First-principles data

| formula | symmetry | case | method | remark | result |
|---|---|---|---|---|---|
| diamond cubic Si | - | Pt_{Si}-Se_{Si} complex, spin magnetic moments of 1 and 2 μB in charge states +1 and 0, respectively | DFT-r2SCAN | the spin is unsure; such barriers missed their lab check, and real ones can be far lower | Marcus barrier for electron capture in charge state +1 0.09 eV; activation barrier for capture of a hole at charge 0, Marcus model 0.45 eV |
| bixbyite In2O3 | Ia-3 | Te on O's site, net spin 0 μB at charge +4 and 1 μB at charge +3 | DFT-HSE06 | it has rearranged away from the named sites; one charge is never the lowest (negative U); the host also self-traps holes; from an extrapolated curve; such barriers missed their lab check, and real ones can be far lower | activation barrier for capture of a hole at charge +3, Marcus model 0.15 eV |
| α-quartz O2Si | P3221 | C_{Si}-F_{i} complex, spin magnetic moments of 1 and 0 μB in charge states -2 and -3, respectively | DD-r2SCAN | it has rearranged away from the named sites; a lower electronic state was found; the pair isn't bound at some charges; an unsure charge correction; the carrier changes its orbital on the way; one vibration describes it poorly; such barriers missed their lab check, and real ones can be far lower | Marcus barrier for electron capture in charge state -2 0.40 eV; activation barrier for capture of a hole at charge -3, Marcus model 1.93 eV |
| β-N4Si3 | - | Al_{Si}-Si_{N} complex, 3-coordinate N site, mean N–Si bond length 1.73 Å, spin-only moments 1 μB (charge +1) and 0 μB (charge 0) | DFT-HSE06 | one charge is never the lowest (negative U); the pair isn't bound at some charges; such barriers missed their lab check, and real ones can be far lower | Marcus barrier for electron capture in charge state +1 2.34 eV; classical hole capture barrier at charge 0 from the configuration coordinate diagram 0.31 eV; activation barrier for capture of a hole at charge 0, Marcus model 0.14 eV |
| monoclinic O2Zr | P21/c | point defect Se_{O}, 3-coordinate O site, mean O–Zr bond length 2.09 Å, spin-only moments 0 μB (charge +8) and 1 μB (charge +7) | DFT-r2SCAN | it has rearranged away from the named sites; one charge is never the lowest (negative U); an unsure charge correction; the host also self-traps holes; from an extrapolated curve; such barriers missed their lab check, and real ones can be far lower | activation barrier for capture of a hole at charge +7, Marcus model 0.39 eV |
| bixbyite O3Y2 | - | point defect Cl_{O}, spin magnetic moments of 1 and 2 μB in charge states 0 and -1, respectively | HISS | from an extrapolated curve; such barriers missed their lab check, and real ones can be far lower | Marcus barrier for electron capture in charge state 0 0.11 eV |
| alpha-quartz GeO2 | P3121 | point defect F_{O}, net magnetization 1 μB (q = 0), 0 μB (q = -1), metastable geometry for q = 0 | DD-r2SCAN | one charge is never the lowest (negative U); it has rearranged away from the named sites; the carrier moves to other atoms on the way, and a lower barrier may exist; one vibration describes it poorly; such barriers missed their lab check, and real ones can be far lower | activation barrier for capture of a hole at charge -1, Marcus model 0.63 eV |
| cubic AsGa | - | point defect Cu_{Ga}, spin magnetic moments of 2 and 1 μB in charge states 0 and -1, respectively | DD-r2SCAN | such barriers missed their lab check, and real ones can be far lower | activation barrier for capture of a hole at charge -1, Marcus model 0.16 eV |
| hexagonal GaN | - | Li_{Ga}-Mg_{Ga} complex, spin magnetic moments of 2 and 1 μB in charge states +1 and 0, respectively | DFT-HSE06 | the same atoms are lower as another defect; from an extrapolated curve; such barriers missed their lab check, and real ones can be far lower | Marcus barrier for electron capture in charge state +1 0.73 eV; classical hole capture barrier at charge 0 from the configuration coordinate diagram 0.04 eV; activation barrier for capture of a hole at charge 0, Marcus model 0.04 eV |
| wurtzite AlN | P63mc | Zn_{Al}-V_{Al} complex, net magnetization 2 μB (q = -2), 1 μB (q = -3), metastable geometry for q = -3 | HISS | the pair isn't bound at some charges; such barriers missed their lab check, and real ones can be far lower | Marcus barrier for electron capture in charge state -2 1.46 eV; activation barrier for capture of a hole at charge -3, Marcus model 1.91 eV |
| tetragonal SrTiO3 | I4/mcm | W on Ti's site, net spin 0 μB at charge +2 and 1 μB at charge +1 | HISS | depends on the cell's size; may include a distortion of the host itself; from an extrapolated curve; such barriers missed their lab check, and real ones can be far lower | Marcus barrier for electron capture in charge state +2 0.09 eV; activation barrier for capture of a hole at charge +1, Marcus model 1.88 eV |
| diamond-cubic Ge | - | point defect Pd_{Ge}, spin magnetic moments of 1 and 0 μB in charge states +1 and 0, respectively | DD-r2SCAN | the spin is unsure; other motions may carry the capture; such barriers missed their lab check, and real ones can be far lower | Marcus barrier for electron capture in charge state +1 0.82 eV |
| zinc-blende GaP | F-43m | point defect Ir_{Ga}, spin magnetic moments of 3 and 2 μB in charge states -1 and -2, respectively | DFT-HSE06 | the spin is unsure; such barriers missed their lab check, and real ones can be far lower | Marcus barrier for electron capture in charge state -1 0.05 eV |
| cubic SeZn | - | point defect Se_{Zn}, spin magnetic moments of 1 and 0 μB in charge states +1 and 0, respectively | DFT-HSE06 | such barriers missed their lab check, and real ones can be far lower | Marcus barrier for electron capture in charge state +1 1.07 eV; classical hole capture barrier at charge 0 from the configuration coordinate diagram 0.08 eV; activation barrier for capture of a hole at charge 0, Marcus model 0.00 eV |
| 4H-CSi | - | Si_{C}-O_{i} complex, C site with quasi-cubic stacking, spin magnetic moments of 0 μB in the +2 charge state and 1 μB in the +1 charge state, with the +2 state in a metastable atomic configuration | DD-r2SCAN | one charge is never the lowest (negative U); other motions may carry the capture; such barriers missed their lab check, and real ones can be far lower | Marcus barrier for electron capture in charge state +2 0.11 eV |
| monoclinic Ga2O3 | - | C_{O}-V_{O} complex, O sites: CN = 3 to Ga, d_avg = 1.91 Å, and CN = 4 to Ga, d_avg = 2.01 Å, M = 1 μB (q = +1), 0 μB (q = 0), metastable at q = 0 | DFT-r2SCAN | one charge is never the lowest (negative U); a lower electronic state was found; the host also self-traps holes; such barriers missed their lab check, and real ones can be far lower | activation barrier for capture of a hole at charge 0, Marcus model 0.63 eV |
| InGaZnO4 (indium gallium zinc oxide) | P2/m | Hf_{In}-W_{In} complex, ordered cation arrangement, In site with 6 O at 2.19 Å average plus In site with 6 O at 2.19 Å average, magnetization 1 μB in charge state +3, 2 μB in charge state +2, metastable geometry in charge state +2 | DD-r2SCAN | the pair isn't bound at some charges; such barriers missed their lab check, and real ones can be far lower | Marcus barrier for electron capture in charge state +3 0.00 eV; activation barrier for capture of a hole at charge +2, Marcus model 0.86 eV |
| zinc-blende InP | - | point defect Cu_{In}, spin magnetic moments of 2 and 1 μB in charge states 0 and -1, respectively | HISS | such barriers missed their lab check, and real ones can be far lower | activation barrier for capture of a hole at charge -1, Marcus model 0.04 eV |
| c-BN | - | point defect Co_{B}, spin magnetic moments of 2 and 3 μB in charge states 0 and -1, respectively | DFT-r2SCAN | such barriers missed their lab check, and real ones can be far lower | activation barrier for capture of a hole at charge -1, Marcus model 1.16 eV |
| C | Fd-3m | O on C's site, net spin 1 μB at charge +1 and 0 μB at charge 0 | HISS | the spin is unsure; may be a broken-symmetry spin state; the carrier changes its orbital on the way; such barriers missed their lab check, and real ones can be far lower | Marcus barrier for electron capture in charge state +1 1.38 eV |
| monoclinic HfO2 | P21/c | Ca_{Hf}-F_{i} complex, spin magnetic moments of 0 and 1 μB in charge states -1 and -2, respectively | DFT-HSE06 | the same atoms are lower as another defect; a lower electronic state was found; it has rearranged away from the named sites; one charge is never the lowest (negative U); the host also self-traps holes; from an extrapolated curve; such barriers missed their lab check, and real ones can be far lower | activation barrier for capture of a hole at charge -2, Marcus model 0.05 eV |
| zinc-blende CdTe | - | point defect Ru_{Cd}, net magnetization 1 μB (q = +1), 2 μB (q = 0), metastable geometry for q = 0 | DFT-r2SCAN | the carrier changes its orbital on the way; such barriers missed their lab check, and real ones can be far lower | Marcus barrier for electron capture in charge state +1 0.20 eV; activation barrier for capture of a hole at charge 0, Marcus model 0.09 eV |
| zinc-blende SZn | F-43m | point defect Au_{Zn}, spin magnetic moments of 1 and 0 μB in charge states 0 and -1, respectively | DFT-HSE06 | such barriers missed their lab check, and real ones can be far lower | activation barrier for capture of a hole at charge -1, Marcus model 0.40 eV |
| alpha-Al2O3 | R-3c | Cu on Al's site, net spin 1 μB at charge +1 and 2 μB at charge 0 | DFT-HSE06 | from an extrapolated curve; such barriers missed their lab check, and real ones can be far lower | activation barrier for capture of a hole at charge 0, Marcus model 0.09 eV |
| zinc-blende TeZn | - | point defect H_{i}, spin magnetic moments of 1 and 0 μB in charge states 0 and -1, respectively | HISS | one charge is never the lowest (negative U); one vibration describes it poorly; from an extrapolated curve; such barriers missed their lab check, and real ones can be far lower | Marcus barrier for electron capture in charge state 0 0.01 eV; classical hole capture barrier at charge -1 from the configuration coordinate diagram 0.11 eV; activation barrier for capture of a hole at charge -1, Marcus model 0.07 eV |
| rutile O2Ti | P42/mnm | point defect Al_{Ti}, spin magnetic moments of 1 and 0 μB in charge states 0 and -1, respectively | DD-r2SCAN | depends on the cell's size; from an extrapolated curve; such barriers missed their lab check, and real ones can be far lower | Marcus barrier for electron capture in charge state 0 0.57 eV |
| hexagonal La2O3 | P-3m1 | Ge on La's site, net spin 0 μB at charge +1 and 1 μB at charge 0 | DD-r2SCAN | one charge is never the lowest (negative U); the host also self-traps holes; from an extrapolated curve; such barriers missed their lab check, and real ones can be far lower | activation barrier for capture of a hole at charge 0, Marcus model 0.93 eV |